DFT results

formula; symmetry; case; method; density of states within about 0.2 eV of the Fermi level [states/eV per atom]
InNiGe; F-43m; (110) surface, 8.4 Å film; r2SCAN meta-GGA; 0.603